Calculated properties

We ran r²SCAN+rVV10//rev-vdW-DF2 on Mo(PF)(ads) on Mo(110) (remark: the same calculation in rev-vdW-DF2 missed its lab check; some starts fell apart, so it may be short-lived) and found that its ΔE$_{form}$ (ref. Mo(s), HF(g), PH$_{3}$(g), H$_{2}$(g)) is -1.66 eV. We ran optB88-vdW//rev-vdW-DF2 on CH$_{3}$CH$_{2}$CH$_{2}$ on Si-terminated tetragonal MoSi$_{2}$(112) (remark: the same calculation in rev-vdW-DF2 missed its lab check) and found that its energy of formation from CH$_{4}$(g) and H$_{2}$(g) is 0.73 eV. When N_O in a-InGaZnO$_{4}$ (cooling rate 3 K/ps) (at an O site originally bonded to Ga at 1.88 Å, Zn at 2.02 Å, Zn at 2.10 Å, In at 2.29 Å, Fermi level at the conduction band minimum, against ½N2 and ½O2) is calculated with r2SCAN meta-GGA (remark: a learned potential made the glass; not checked against measurements, and a related check on crystals missed; a single hole may be bound too weakly; one site in one model), the ΔE$_{f}$ (charge 0) is 4.40 eV. When the MoO(NH$_{3}$)Cl$_{3}$ adsorbate on the mixed molybdenum/nitrogen termination of beta-Mo$_{2}$N(001) is calculated with r²SCAN+rVV10//rev-vdW-DF2 (remark: the same calculation in rev-vdW-DF2 missed its lab check), the formation energy E$_{f}$ with respect to solid molybdenum and gaseous HCl, NH$_{3}$, H$_{2}$O and H$_{2}$ is -7.86 eV. We ran optB88-vdW//rev-vdW-DF2 on CH2C(O)NC adsorbed on Ru(10-15) (remark: the same calculation in rev-vdW-DF2 missed its lab check) and found that its formation energy referenced to gas-phase CH$_{4}$, NH$_{3}$, H$_{2}$O and H$_{2}$ is 2.94 eV. We ran rev-vdW-DF2 on CH$_{2}$CNCH$_{2}$ on Al-terminated θ-CuAl$_{2}$(001) (remark: this method missed its lab check; the surface itself rearranges) and found that its formation energy E$_{f}$ with respect to gaseous CH$_{4}$, NH$_{3}$ and H$_{2}$ is 2.76 eV. We ran HSE06 (relaxed in HSE06) on interstitial molecular O$_{2}$ in amorphous In-Ga-Zn-O with In:Ga:Zn of 2:1:1 (at a site beside a void where it rests at charge 0 as a triplet O2 molecule, with O bonded to In at 2.43 Å, and O bonded to no metal, Fermi level at the conduction band minimum, against O2 gas) (remark: a learned potential made the glass; not checked against measurements, and a related check on crystals missed; without dispersion; one site in one model) and found that its ΔE$_{f}$ (charge 0) is 1.17 eV, its ΔE$_{f}$ (charge -1) is 0.30 eV and its ΔE$_{f}$ (charge -2) is -0.02 eV. We ran HISS on F_O in amorphous In-Ga-Zn-O (In:Ga:Zn = 4:1:1) (at an O site originally bonded to Ga at 1.98 Å, In at 2.11 Å, In at 2.23 Å, In at 2.43 Å, Fermi level at the conduction band minimum, against ½F2 and ½O2) (remark: a learned potential made the glass; not checked against measurements; one site in one model; includes a lasting rearrangement of the glass) and found that its ΔE$_{f}$ (charge -1) is 0.19 eV.